Calculated properties

compound, space group, case, method, remark, result
CH₃C(O)₂CHC(CH₃)O on Cu(111), -, -, rev-vdW-DF2, -, "d_min(O–Cu), adsorbate O to surface Cu 1.96 Å; r_max(C–C), adsorbate-internal bonds 1.53 Å; longest C-O bond length in the adsorbate 1.45 Å"
non-crystalline Al₂O₃ carrying 7.2 OH per nm² of surface, -, "N atom (bonded to 2 H and C, and to Al of the surface) of intact adsorbed BuNH2, coverage 0.90 × 10¹⁴ cm⁻²", r2SCAN ΔSCF on r2SCAN+rVV10 geometries, "not checked against measurements; one small patch, and a learned potential made the glass; the surface is metastable, as it has a lower form", core-level N 1s binding-energy shift (relative to N bonded to 2 H and C in gaseous BuNH2) 1.26 eV; initial-state part of the N 1s shift (relative to N bonded to 2 H and C in gaseous BuNH2) 2.36 eV; final-state (screening) part of the N 1s shift (relative to N bonded to 2 H and C in gaseous BuNH2) -1.10 eV
gas-phase reaction Zr(N(CH3)2)4 + SiH(NH2)3 → ZrH(N(CH3)2)3 + Si(NH2)3(N(CH3)2), -, second reactant: a molecular model of a hydride on nitride; surface modeled: silicon nitride, transition-state theory with Eckart tunneling on r2SCAN-D4//ωB97X-D3(BJ), "not checked against measurements; another of the model's groups binds in the highest saddle, which may lie too low; overstated, as the saddle lies below the reactants", log10 of the high-pressure-limit rate constant (cm³ molecule⁻¹ s⁻¹) at 100 °C -14.4; log10 of the high-pressure-limit rate constant (cm³ molecule⁻¹ s⁻¹) at 200 °C -14.9; log10 of the high-pressure-limit rate constant (cm³ molecule⁻¹ s⁻¹) at 300 °C -15.3; log10 of the high-pressure-limit rate constant (cm³ molecule⁻¹ s⁻¹) at 400 °C -15.6
GaN, P63mc, "P on N's site at the threading screw (c-type) dislocation, Burgers vector [0001], line along [0001], lowest core structure found, one defect per 10.4 Å of line", dielectric-dependent r2SCAN hybrid on r2SCAN geometries, "the same calculation in r2SCAN missed its lab check in Si; the core shifts or is rebuilt, so it depends on the defects' spacing", "segregation energy from the bulk (charge state 0) to the dislocation core (charge state +2), Fermi level at mid-gap, sign chosen so that positive means attraction 3.58 eV"
Pd at an Ti site in a-TiN, -, avg. over sites, r²SCAN, not checked against measurements; a learned potential made the glass; sites were chosen for an easy hop of the host's atom, "E_b(solute–V_Ti), neighbouring pair, positive for attraction -0.39 eV"
"N₂ adsorbed on Si₀.₅Ge₀.₅(100) with OH on the Si and H on the Ge of each dimer, on alternate sides of the row", -, "undissociated, 0.82 molecules/nm²", rev-vdW-DF2//r2SCAN+rVV10, not checked against measurements; one random arrangement of the alloy, ΔE_ads (negative means binding) -0.15 eV
an O vacancy near the interface of amorphous Al2O3 on amorphous In3GaZn2O8, -, "1.4 Å into the amorphous Al2O3 from interface 2, at a site bonded to 3 Al", TASK, one site in one model; a nearby site is lower; a lower state of another sort isn't counted; includes a wider rearrangement of the stack; a lower structure may be missing; the same calculation in HSE06 missed its lab check, (+2/0) charge transition level above the a-In₃GaZn₂O₈ VBM 2.01 eV
amorphous In-Ga-Zn oxide (In:Ga:Zn = 2:2:1), -, "H atom (of a hydroxyl; nearest O at 0.978 and 1.95 Å; its O has Zn at 2.02 Å (which has 4 O), In at 2.12 Å (5 O)) at interstitial H (charge +1; as a hydroxyl; nearest metals Zn at 2.4 Å, In at 2.4 Å, Zn at 2.6 Å, Ga at 2.7 Å and Zn at 2.9 Å)", LAK on r2SCAN geometries, "such values missed their lab check, which had only other elements; a learned potential made the glass", ²H quadrupole coupling C_Q (eQV_zz/h) 0.253 MHz; electric-field-gradient (EFG) asymmetry η 0.12